DFT results

Q: What does r²SCAN give for V$_{20}$RuSi$_{4}$C$_{7}$(131) in Cmm2?
A: The specific surface energy is 2.71 J/m2.